transition-state theory on rev-vdW-DF2//r2SCAN+rVV10 run on fluorinated monoclinic HfO2(-111), with 18.3 F per nm², ligand transfer F* + TiCl4 → Cl* + TiFCl3, which hands Cl to a top Hf atom (originally bonded to 5 F and 3 O; already with 2 Cl in place of as many F; already 2.8 Å from its original site), 1.31 nm² cell (remark: r2SCAN+rVV10 missed its lab check on barriers; a higher saddle may lie on the way; a lower path may exist; the barrier may be largely the molecule's release from another site; the starting surface has a lower form; the surface is metastable, as it has a lower form) finished: lg(r/s⁻¹) per free surface site at 150 °C, starting from the gas at a pressure of 1 Torr = -9.2, lg(r/s⁻¹) per free surface site at 250 °C, starting from the gas at a pressure of 1 Torr = -7.5, lg(r/s⁻¹) per free surface site at 350 °C, starting from the gas at a pressure of 1 Torr = -6.2
transition-state theory on rev-vdW-DF2//r2SCAN+rVV10 run on amorphous SiO2 with 1.4 free OH per nm², etch step (*O)3Si(OH) + HCl(g) → (*O)2SiCl(OH) + *OH (HCl breaking the Si-O back bond), at the Si that starts bonded to O at 1.62, O at 1.63, O at 1.65 and O at 1.66 Å, whose 1.66 Å bond breaks, 1.45 nm² cell (remark: r2SCAN+rVV10 missed its lab check on barriers; one patch of a glass that a learned potential made; one site of one small amorphous model; the surface is metastable, as it has a lower form) finished: log10 of the rate of passage through the TS in s⁻¹ per free site from the gas-phase reactant at 1 Torr and 25 °C = -6.5, log10 of the rate of passage through the TS in s⁻¹ per free site from the gas-phase reactant at 1 Torr and 250 °C = -2.7, log10 of the rate of passage through the TS in s⁻¹ per free site from the gas-phase reactant at 1 Torr and 600 °C = -0.6, log₁₀[k(25 °C)/s⁻¹] for reaction from the adsorbed complex = -2.1, log₁₀[k(250 °C)/s⁻¹] for reaction from the adsorbed complex = 4.1, log₁₀[k(600 °C)/s⁻¹] for reaction from the adsorbed complex = 7.4
transition-state theory on HSE06-D3(BJ)//r2SCAN+rVV10 run on GaN(10-10) slab whose top Ga atoms each carry one NH2 and whose top N atoms each carry one H, reaction N-Ga(NMe2)2* + NH3 → N-Ga(NH2)(NMe2)* + HNMe2 (co-reactant's ligand exchange; following N-H* + Ga(NMe2)3 → N-Ga(NMe2)2* + HNMe2; the grafted Ga is bonded to one NH and one NH2 of the surface), cell area 0.99 nm² (remark: r2SCAN+rVV10 missed its lab check on barriers; a higher saddle may lie on the way; the products lie above the transition state) finished: lg(r/s⁻¹) per vacant site for reaction from the gas phase at 100 °C and 1 Torr = 0.3, lg(r/s⁻¹) per vacant site for reaction from the gas phase at 200 °C and 1 Torr = 0.7, lg(r/s⁻¹) per vacant site for reaction from the gas phase at 300 °C and 1 Torr = 1.0, lg(r/s⁻¹) per vacant site for reaction from the gas phase at 400 °C and 1 Torr = 1.2, log10(kf/s⁻¹) at 100 °C starting from the adsorbed pre-reaction complex = 2.7, log10(kf/s⁻¹) at 200 °C starting from the adsorbed pre-reaction complex = 4.7
transition-state theory on HSE06-D3(BJ)//r2SCAN+rVV10 run on LiF(100) surface, ligand transfer F* + SiCl3(CH3) → Cl* + SiFCl2(CH3), which hands Cl to a top Li atom (originally bonded to 5 F), 1.18 nm² supercell (remark: r2SCAN+rVV10 missed its lab check on barriers; a lower path may exist; the products lie above the transition state) finished: lg(r/s⁻¹) per free surface site at 150 °C, starting from the gas at a pressure of 1 Torr = -3.3, lg(r/s⁻¹) per free surface site at 250 °C, starting from the gas at a pressure of 1 Torr = -2.4, lg(r/s⁻¹) per free surface site at 350 °C, starting from the gas at a pressure of 1 Torr = -1.8, log10 of the rate coefficient in s⁻¹ for crossing the activation barrier from the adsorbed state, 150 °C = 1.2, log10 of the rate coefficient in s⁻¹ for crossing the activation barrier from the adsorbed state, 250 °C = 3.3, log10 of the rate coefficient in s⁻¹ for crossing the activation barrier from the adsorbed state, 350 °C = 4.8
transition-state theory on HSE06-D3(BJ)//r2SCAN+rVV10 run on β-Si3N4(0001) with 6.0 NH2 and 6.0 NH per nm², reaction N-Zr(C5H5)(NMe2)2* + N2H4 → N-Zr(C5H5)(NMe2)(NHNH2)* + HNMe2 (co-reactant's ligand exchange; following N-H* + ZrCp(NMe2)3 → N-Zr(C5H5)(NMe2)2* + HNMe2; the grafted Zr is bonded to one NH of the surface), 1.50 nm² cell (remark: r2SCAN+rVV10 missed its lab check on barriers) finished: lg(r/s⁻¹) per vacant site for reaction from the gas phase at 100 °C and 1 Torr = -3.6, lg(r/s⁻¹) per vacant site for reaction from the gas phase at 200 °C and 1 Torr = -2.5, lg(r/s⁻¹) per vacant site for reaction from the gas phase at 300 °C and 1 Torr = -1.8, lg(r/s⁻¹) per vacant site for reaction from the gas phase at 400 °C and 1 Torr = -1.2, log10(kf/s⁻¹) at 100 °C starting from the adsorbed pre-reaction complex = 0.9, log10(kf/s⁻¹) at 200 °C starting from the adsorbed pre-reaction complex = 3.2
transition-state theory on HSE06-D3(BJ)//r2SCAN+rVV10 run on hydroxylated α-Al2O3(0001) slab carrying 5.1 terminal OH and 5.1 bridging OH groups per square nanometre, reaction O-H* + GaMe3 → O-GaMe2* + CH4 (first ligand exchange), cell area 1.37 nm² (remark: r2SCAN+rVV10 missed its lab check on barriers) finished: lg(r/s⁻¹) per vacant site for reaction from the gas phase at 100 °C and 1 Torr = 1.6, lg(r/s⁻¹) per vacant site for reaction from the gas phase at 200 °C and 1 Torr = 1.1, lg(r/s⁻¹) per vacant site for reaction from the gas phase at 300 °C and 1 Torr = 0.8, lg(r/s⁻¹) per vacant site for reaction from the gas phase at 400 °C and 1 Torr = 0.5, log10(kf/s⁻¹) at 100 °C starting from the adsorbed pre-reaction complex = 2.8, log10(kf/s⁻¹) at 200 °C starting from the adsorbed pre-reaction complex = 4.8
transition-state theory on HSE06-D3(BJ)//r2SCAN+rVV10 run on Ge(110) with a single hydrogen atom chemisorbed on each first-layer germanium atom, etch step (*Ge)(*GeH)2GeH + NH3(g) → (*GeH)2GeH(NH2) + *GeH (NH3 breaking the Ge-Ge back bond), cell area 1.36 nm² (remark: r2SCAN+rVV10 missed its lab check on barriers) finished: log10 of the rate of passage through the TS in s⁻¹ per free site from the gas-phase reactant at 1 Torr and 25 °C = -18.5, log10 of the rate of passage through the TS in s⁻¹ per free site from the gas-phase reactant at 1 Torr and 250 °C = -9.5, log10 of the rate of passage through the TS in s⁻¹ per free site from the gas-phase reactant at 1 Torr and 600 °C = -4.6, log₁₀[k(25 °C)/s⁻¹] for reaction from the adsorbed complex = -12.3
transition-state theory on r2SCAN+rVV10 run on adsorbate-free GaAs(110) at an in-plane lattice strain of +3.0%, reaction PH3(g) → PH2* + H* (dissociative adsorption; PH2 goes to the Ga atom and H to the As atom) at two bonded surface atoms (bare Ga and bare As), 1.44 nm² supercell (remark: this method missed its lab check on barriers) finished: log rate (base 10, s⁻¹ per free site) with the gas at 1 Torr as the initial state, at 400 °C = -1.0, log rate (base 10, s⁻¹ per free site) with the gas at 1 Torr as the initial state, at 550 °C = -0.4, log rate (base 10, s⁻¹ per free site) with the gas at 1 Torr as the initial state, at 700 °C = 0.2, lg(k/s⁻¹), adsorbed state → TS, at 400 °C = 3.5, lg(k/s⁻¹), adsorbed state → TS, at 550 °C = 5.1, lg(k/s⁻¹), adsorbed state → TS, at 700 °C = 6.2